At the DD-PBE0 on HSE06 geometries level, vanadium replacing Ge in rutile GeO$_2$ (P4$_2$/mnm, tetragonal) (charge -1, spin 1, about D2h symmetry, nucleus: Ge with 6 O at 1.85 to 1.93 Å, 3.42 Å from the atom with the most spin, mean of 4 alike) shows a quadrupole coupling eQVzz/h of ⁷³Ge of 11.2 MHz and a net spin on the atom (in its Voronoi cell) of 0.002 electrons.

At the PBEsol (partly with r2SCAN force constants) + T-matrix and Boltzmann transport level, Ce replacing Ga ($\mathrm{Ce_{Ga}}$) in ZnInGaO$_4$ (R3m, rhombohedral) (ordered model, q = +1, n$_{def}$ = 1×10²⁰ cm⁻³, without phonon-carrier scattering) (remark: the same calculation in r2SCAN missed its lab check on dopants that give free carriers; the defect's scattering is probably a little low; the real, disordered material conducts heat much less well) shows a lattice thermal conductivity at 300 K (perpendicular to c) of 20.1 W/(m K) and a lattice thermal conductivity at 300 K (along c) of 14.5 W/(m K).

According to r2SCAN+rVV10, the band of the Si-O stretch of OH bonded to Hf and Si (mixed with the torsion of OH bonded to Si; 2 modes per cell) at the reacting site before the step Hf-O-H* + SiH3(NiPr2) → Hf-O-SiH3* + HNiPr2 (earlier: HfCl4 binds at O-H and loses Cl as HCl, then H2O replaces the grafted group's Cl with OH, releasing HCl (three times)) on α-cristobalite SiO2(101) with 4.9 single silanols per nm² (1.6 nm² cell) (remark: such values missed their lab check in r2SCAN+rVV10) has a harmonic wavenumber of the band's lowest mode of 839 cm-1, a harmonic wavenumber of the band's highest mode of 857 cm-1, a harmonic wavenumber (as seen by a field normal to the surface) of 856 cm-1 and a harmonic wavenumber (as seen by a field parallel to the surface) of 842 cm-1.

At the r2SCAN ΔSCF on r2SCAN+rVV10 geometries level, an F atom (bonded to C, and to Al of the surface) of intact adsorbed CH2F2 on clean (0001)-oriented α-Al$_2$O$_3$ surface (surface coverage 0.73 nm⁻²) (remark: its lab check passed, but had no case like this) shows a core-level F 1s binding energy (from the vacuum level of the adsorbate-free surface, calibrated to one measured line) of 693.91 eV.

At the HSE06 on r2SCAN+rVV10 geometries level, Hf$_{0.5}$Zr$_{0.5}$O$_2$:Be (Pca2₁, 3.12% cation-site substitution, 1.56% of O sites vacant for charge balance) (lattice-matched to the polar phase's (001) plane under -2% biaxial strain, own minimum-energy orientation, cation disorder from a single Zr$_{16}$Hf$_{15}$BeO$_{63}$ SQS) (remark: not checked against measurements) shows a highest filled level relative to the polar Pca21 film's (aligned at the anions) of -0.03 eV and a lowest empty level relative to the polar Pca21 film's (aligned at the anions) of -0.05 eV.

According to r2SCAN ΔSCF on r2SCAN+rVV10 geometries, an F atom (bonded to B) of intact adsorbed BF3 on bare MgO(100) (coverage 0.71 per nm²) (remark: not checked against measurements) has a core-level F 1s binding-energy shift (relative to F bonded to B in gaseous BF3) of -3.97 eV, an initial-state part of the F 1s shift (relative to F bonded to B in gaseous BF3) of -2.36 eV and a final-state (screening) part of the F 1s shift (relative to F bonded to B in gaseous BF3) of -1.61 eV.

According to rev-vdW-DF2, O$_2$* on hfac-precovered Ru(0001) (1.3 hfac/nm²) (1.59 nm² cell, hfac: hexafluoroacetylacetonate) (remark: an adsorbed state may be short-lived; it may split as it lands) has a net Bader charge on the adsorbate of -0.87 e, a work function change on adsorption of 0.08 eV and a highest harmonic wavenumber of the adsorbate of 557 cm-1.

At the rev-vdW-DF2 level, adsorbed MoF$_5$ on Mo(110) with preadsorbed F at 10.7 atoms/nm² (1.12 nm² surface supercell) (remark: the layer rearranges into a higher form than its reference, and a lower one may exist; an adsorbed state may be short-lived; it may split as it lands; the layer has a lower arrangement that the search missed) shows a net Bader charge on the adsorbate of -1.21 e, a work function change on adsorption of 1.10 eV and a highest harmonic wavenumber of the adsorbate of 618 cm-1.

At the rev-vdW-DF2//r2SCAN+rVV10 level, the etch step Cl2(g) → Cl (on 1 Hf and 1 O) + Cl (on 2 Hf), with the surface's Hf-O formed, and Hf-O parted (Cl2 breaking its Cl-Cl bond) on clean (001) facet of m-HfO$_2$ (surface unit cell of 1.06 nm²) (remark: not checked against measurements; a barrierless path may exist; a higher saddle may lie on the way; the saddle covers only a later part of the step; the saddle may be that of another motion; the surface is metastable, as it has a lower form) shows an activation barrier (from the start of the path) of 0.14 eV, a transition-state energy (relative to the separated reactants) of -1.13 eV and an overall barrier (largest rise from any state to a later one) of 0.14 eV.

At the DFT-r2SCAN level, a He interstitial defect ($\mathrm{He_{i}}$) in TaC (Fm$\bar{3}$m, cubic) (He at its preferred site, with 4 C and 4 Ta in its coordination shell) shows a Bader charge of He of -0.16 e and a Bader volume of He of 3.1 Å³.

According to DFT-r2SCAN, an In atom (bonded to 6 O; 3.01 Å from the defect) at interstitial H (charge -1; as a hydroxyl; nearest metals Ga at 2.4 Å, Ga at 2.6 Å, Zn at 2.7 Å, Ga at 2.8 Å and In at 3.0 Å) in amorphous In-Ga-Zn oxide (In:Ga:Zn = 1:4:1) (remark: not checked against measurements; a learned potential made the glass; it may ionize in a larger cell; metals trap two of the electrons, and in HSE06 such forms are almost never as stable as charge +1; without the cell's charged background, about 0.2 eV higher per unit of positive charge; with the core hole its sign may differ) has an initial-state In 1s binding-energy shift (relative to its element's mean in the defect-free film) of 0.25 eV and an initial-state In 1s binding-energy shift (relative to the same atom without the defect) of 0.11 eV.

According to HSE06 ΔSCF on r2SCAN+rVV10 geometries, an N atom (in C6H18AlN3; bonded to 2 C and Al, and to Si of the surface) of reacted Al(NMe2)3 (turned into C6H18AlClN3 (with Cl from the slab, on Si)) on Cl–Si(100)(2×1) with one Si–Cl bond per dimer atom (surface coverage 0.85 nm⁻²) (remark: its lab check passed, but had no case like this; other products may be lower) has a core-level N 1s binding energy (from the vacuum level of the adsorbate-free surface, calibrated to one measured line) of 404.65 eV.